Computed values

Compound; Space group; System; Method; Remark; Electronic density of states near the Fermi level (within about 0.2 eV) [states/eV per atom]
Cr3C2; Cmcm; -; OFR2; -; 0.725
Zr2Ge; I4/mcm; (101) surface, 8.3 Å film; DFT-PBEsol; -; 0.887
tetragonal Au4Cu4Ge(001) surface; I4/mmm; 3.8 Å film; DFT-PBEsol; doubtful; 0.417
rhombohedral Ca4PdAu2Ag(11-20) surface; R-3m; 5.0 Å film; DFT-HSE06; -; 0.387
orthorhombic HfZr2N(010) surface; Immm; 10.9 Å film; optB88-vdW; -; 0.721
tetragonal ZrTiCu(100) surface; I4mm; 9.2 Å film; DFT-PBEsol; -; 1.215
rhombohedral ScCu4P2(11-20) surface; R-3m; 3.9 Å film; r2SCAN+rVV10; -; 0.475
CaPtP; P63/mmc; (11-20) surface, 4.0 Å film; rev-vdW-DF2; -; 0.787